First-principles data

1. monoclinic AuBi5Ag6Cs12Cl36 in C2/m: r2SCAN, averaged at 300 K, over all directions average effective mass of holes 0.71 m0
2. hexagonal beryllium telluride (BeTe) in P63mc: r2SCAN+rVV10, without spin-orbit coupling, averaged at 300 K, over all directions average effective mass of holes 0.62 m0
3. rhombohedral Ga3Al2O10As in R-3: r2SCAN+rVV10, averaged at 300 K average effective mass of holes 6.32 m0
4. orthorhombic Li2SiSe2S in Cmc21: r2SCAN, averaged at 300 K, over all directions average effective mass of holes 0.97 m0